Calculated properties

Calculations on a C atom (in C12H15HfO; bonded to 3 H and C; one of 2 alike) of the adsorbed product of the step O-Hf(MeCp)2(OMe)* + H2O → O-Hf(MeCp)2(OH)* + MeOH (earlier: Hf(MeCp)2Me(OMe) binds at O-H and loses Me as CH4) on (-111)-oriented monoclinic HfO$_{2}$ after surface hydroxylation (2.3 × 10¹⁴ terminal and 2.3 × 10¹⁴ bridging OH groups/cm²) (surface coverage 0.76 nm⁻²) with r2SCAN ΔSCF on r2SCAN+rVV10 geometries (remark: not checked against measurements; the product may have lower forms) yield a core-level C 1s binding-energy shift (relative to C bonded to 3 H and C in gaseous Hf(MeCp)2Me(OMe)) of -0.11 eV, an initial-state part of the C 1s shift (relative to C bonded to 3 H and C in gaseous Hf(MeCp)2Me(OMe)) of 0.69 eV and a final-state (screening) part of the C 1s shift (relative to C bonded to 3 H and C in gaseous Hf(MeCp)2Me(OMe)) of -0.80 eV.
With rev-vdW-DF2, we obtain for the reaction CH3CH* + O* → CH2CH* + OH* on Mo(110) a C–H distance in the transition state, breaking bond of 1.52 Å, a r(H···O) of the newly forming bond in the transition structure of 1.22 Å, a magnitude of the imaginary vibrational wavenumber at the saddle point, slab kept rigid of 1350 cm-1, a q$_{ads}$(TS), net Bader charge of -1.64 e and a ZPE correction to E$_{a}$,fwd of -0.10 eV.
Calculations on a short-circuited Pt(001)/BaTiO$_{3}$(001)/Pt(001) capacitor with a tetragonal P4mm film (16 cation planes thick, ending in TiO2 below and BaO above, fcc Pt strained to fit the film, abrupt single-domain model, polarized toward the top interface) with LDA on r2SCAN+rVV10 geometries (remark: not checked against measurements) yield an E$_{z}$ in the film (+z along the out-of-plane polarization) of 1.5 MV/cm.
Calculations on substitutional W at the Mo site 2.4 Å below the Si-terminated (10-11) surface of hexagonal MoSi$_{2}$ with RPBE on rescaled rev-vdW-DF2 geometries (remark: the same calculation in rev-vdW-DF2 missed its lab check on pure metals) yield a reaction energy ΔE for host + W(s) → W-substituted host + Mo(s) of 0.53 eV and a segregation energy relative to the equivalent site 4.6 Å below the surface (negative if this site is favored) of 0.03 eV.
With CCSD(T)//ωB97X-D3(BJ), we obtain for the gas-phase ligand-exchange reaction MoCl$_{4}$ + SiH$_{2}$Cl$_{2}$ → MoHCl$_{3}$ + SiHCl$_{3}$ (remark: not checked against measurements) a ΔH$_{r}$(T = 298 K) of 8.8 kJ mol⁻¹.
With DFT-PBEsol, we obtain for Nb4CuSi (P4/mcc) (r2SCAN structure) a specific Sharvin conductance, (001) plane of 0.666 ×10¹⁵ S/m², a specific Sharvin conductance, (100) plane of 0.414 ×10¹⁵ S/m², a specific Sharvin conductance, (110) plane of 0.426 ×10¹⁵ S/m², a specific Sharvin conductance, (101) plane of 0.604 ×10¹⁵ S/m² and a specific Sharvin conductance, (111) plane of 0.571 ×10¹⁵ S/m².
Calculations on the dissociation of SiH$_{2}$Br* into SiH$_{2}$* and Br* on the Si-terminated TiSi(210) surface (lattice parameters b < c < a) with r2SCAN+rVV10//rev-vdW-DF2 (remark: the same calculation in rev-vdW-DF2 missed its lab check) yield an activation barrier relative to the adsorbed reactant of 0.09 eV.
With B2GP-PLYP-D3(BJ)//ωB97X-D3(BJ), we obtain for gaseous Ru(O2CH)3⁻ (singlet, anion of: tris(formato)ruthenium) a ΔE$_{elec}$(triplet − singlet) of 0.18 eV.
Calculations on the reaction Ru(tmm)(CO)3 → C7H5O3Ru* + H* (by C-H scission; Ru(tmm)(CO)3 = tricarbonyl(trimethylenemethane)ruthenium) at a full inhibitor layer of methanesulfonic acid (bound by MeSO3H → CH3SO3* + ½ H2; 5.7 per nm²) on clean (0001) surface of ruthenium (1.57 nm² supercell) with optB88-vdW//r2SCAN+rVV10 (remark: not checked against measurements; includes a rearrangement of the surface; the inhibitors move aside, over an unknown barrier) yield a ΔE$_{rxn}$ (separated reactants → adsorbed products) of 1.93 eV.
Calculations on the gas-phase ion-pair formation e⁻ + C4F10 → n-C4F9⁺ + F⁻ + e⁻ (parent molecule: decafluorobutane) with ωB97M-V//ωB97X-D3(BJ) (remark: not checked against measurements) yield a reaction threshold energy from thermochemistry at 0 K of 10.83 eV.
With hybrid DFT (HSE06), we obtain for Ag$_{\mathrm{i}}$ in β-Si$_{3}$N$_{4}$ (#176) (spin state with total moment 1 μB for defect charge 0 and 0 μB for defect charge -1) (remark: such values missed their lab check) a Franck–Condon energy E$_{FC}$ in final charge state 0, from the ground-state geometry of initial charge state -1 of 1.05 eV, a dimensionless Huang–Rhys coupling constant S for the defect relaxing in charge state 0 from its charge -1 geometry of 20, an effective phonon energy ħΩ in charge state 0, along the 0/-1 configuration coordinate of 45 meV, a Franck–Condon energy E$_{FC}$ in final charge state -1, from the ground-state geometry of initial charge state 0 of 0.81 eV, a dimensionless Huang–Rhys coupling constant S for the defect relaxing in charge state -1 from its charge 0 geometry of 16 and an effective phonon energy ħΩ in charge state -1, along the 0/-1 configuration coordinate of 42 meV.
With B2GP-PLYP-D3(BJ)//ωB97X-D3(BJ), we obtain for the gas-phase dissociative ionization e⁻ + SnMe3(CH2tBu) → SnMe3 + CH2tBu⁺ (rearranged) + 2 e⁻ (remark: not checked against measurements) a reaction threshold energy from thermochemistry at 0 K of 9.33 eV.
Calculations on an O atom (bonded to 1 In, 2 Ga and 1 Zn; 3.75 Å from the defect) at an O vacancy holding two H (charge 0; as two H on metals; the missing O was bonded to 2 In and 2 Ga; nearest metals Ga at 1.8 Å, In at 2.1 Å, Ga at 2.4 Å, In at 2.5 Å and In at 3.6 Å) in InGaZnO$_{4}$ (amorphous, quench rate = 270 K/ps) with DFT (r2SCAN) (remark: not checked against measurements; a learned potential made the glass; with the core hole its sign may differ) yield an initial-state O 1s core-level binding energy shift relative to the O average in the defect-free film of 0.38 eV and an O 1s BE shift (initial state only, same atom, defective minus pristine) of -0.32 eV.
With r2SCAN+rVV10, we obtain for single Sc atom on free-standing ML 1H-WS$_{2}$ with one empty S column (remark: this method missed its lab check) an E$_{b}$ at the lowest-energy site, relative to the free atom (positive = bound) of 4.47 eV, a saddle-point energy for passing through, measured from the free-atom limit of 0.65 eV, a most favourable site energy per Sc atom relative to bulk Sc of -0.27 eV, a ΔE$_{TS}$ for passing through the sheet (ref. bulk Sc) of 4.84 eV, an energy at the global minimum site vs. adatom on the pristine sheet of -2.60 eV and an energy difference between the penetration transition state and an adatom on the pristine sheet, positive if the transition state is higher of 2.51 eV.
Calculations on hexagonal LaGaBi$_{2}$ intermetallic (#191) (cell and coordinates from the r²SCAN meta-GGA) with LAK (remark: without dispersion, so weakly bound layers or chains may lie too far apart) yield a (ρ₀λ)_a, constant mean free path of 51.0 ×10⁻¹⁶ Ω m², a ρλ along the c axis at constant λ of 18.4 ×10⁻¹⁶ Ω m² and a ρλ (constant λ, from direction-averaged σ) of 32.1 ×10⁻¹⁶ Ω m².
With DD-PBE0, we obtain for hydrogen interstitial defect in a-Ga-Zn-O, Ga/Zn = 1/1 (162-atom model no. 8) (remark: a learned potential made the glass; the activation energy is too high, to judge by measurements) a minimax barrier for long-range diffusion starting at the lowest-energy site, charge state +1 of 1.31 eV.
With r2SCAN+rVV10, we obtain for the reaction Si-O + NH3 → Si-NH2 + H-O of one molecule with one Si-O bond in Si$_{2}$N$_{2}$O (amorphous) (attack at the Si of one SiO1N3 unit, 1.64 Å bond taken as typical, leaving O shared by 2 Si with a bridging angle of 114°) (remark: a learned potential made the glass; other bonds change too; the attacked bond doesn't fully break) a ZPE correction to ΔE$_{rxn}$ (relative to the separated gas molecule and glass) of 0.14 eV.
With transition-state theory on r2SCAN+rVV10, we obtain for the reaction SiH3(NiPr2) → SiH2(NiPr2)* + H* (SiH3(NiPr2) = (diisopropylamino)silane) at a full inhibitor layer of butanethiol (bound by BuSH → C4H9* + S* + ½ H2; 2.7 per nm²) on bare W(110) (1.48 nm² cell, gas at 10 Pa) (remark: not checked against measurements; a higher saddle may lie on the way; the inhibitors move aside, over an unknown barrier; with estimated vibrations) a log10 of the net turnover frequency in s⁻¹ at 150 °C, neglecting competing reactions of 4.3, a log10 of the net turnover frequency in s⁻¹ at 250 °C, neglecting competing reactions of 4.3 and a log10 of the net turnover frequency in s⁻¹ at 350 °C, neglecting competing reactions of 4.3.
With DFT-PBEsol, we obtain for diffusion of the Al self-interstitial along the metastable form of the Σ5 (310)[001] symmetric tilt grain boundary in θ-CuAl2 (remark: not checked against measurements; metastable, as the host can rebuild around the defect; the defect's lowest form includes an antisite, and might come apart) an energy change on moving the defect from bulk CuAl$_{2}$ to the boundary (negative if energetically favourable) of -1.39 eV.
Calculations on the reaction MoO2Br2 → MoO2Br* + Br* on amorphous Al$_{2}$O$_{3}$ with 7.2 OH/nm² (10 Pa gas pressure, 1.11 nm² cell) with transition-state theory on r2SCAN+rVV10 (remark: this method missed its lab check on sticking probabilities; includes a surface proton's move; one patch of a glass that a learned potential made; other bonds change too; the slab has a lower form; with estimated vibrations) yield a log10 of the prefactor of the reaction from the adsorbed state in s⁻¹ at 250 °C of 13.3 and a log10(k/s⁻¹) from the adsorbed state at 250 °C of 1.9.
With HSE06//r2SCAN+rVV10, we obtain for anatase TiO$_{2}$(101) after O-to-Cl exchange of 0.9 O atoms/nm² (2 Cl per O removed), starting from the clean surface (1.16 nm² surface cell) a vacuum level shift relative to the unmodified surface, referenced to the electrostatic potential deep in the slab of 0.49 eV.
With r2SCAN with HSE06 band edges, we obtain for La$_{\mathrm{Nb}}$ in ferroelectric NbLiO$_{3}$ (using elemental reference phases for the atomic chemical potentials) (remark: not converged with the cell's size; not checked against measurements) a defect formation energy E^f for a mid-gap Fermi level of 2.25 eV and a thermodynamically stable charge state at E$_{F}$ = E$_{VBM}$ + E$_{g}$/2 of -2 e.
With ωB97M-V//ωB97X-D3(BJ), we obtain for the gas-phase ligand exchange SiH2Cl2 + SiH2Cl2 → SiHCl3 + SiH3Cl (remark: not checked against measurements) an enthalpy of the singlet transition state relative to the separated reactants at 298 K of 170.3 kJ mol⁻¹.
Calculations on adsorbed layer of H atoms on Rh(111) (surface cell area 1.01 nm²) with rev-vdW-DF2 yield a work function at a coverage of 13.9 per nm² of 5.43 eV, a mean atoms-in-molecules (Bader) net charge per adsorbate at 13.9 per square nanometre of -0.14 e, a work function at a coverage of 15.9 per nm² of 5.40 eV, a mean atoms-in-molecules (Bader) net charge per adsorbate at 15.9 per square nanometre of -0.13 e, a work function at a coverage of 19.9 per nm² of 5.23 eV and a mean atoms-in-molecules (Bader) net charge per adsorbate at 19.9 per square nanometre of -0.10 e.